Computed values

(100)-oriented AuCu surface (Pmmn, no. 59), film thickness 8.4 Å by MACE-MPA-0 (machine-learned potential) → surface energy σ 1.10 J/m²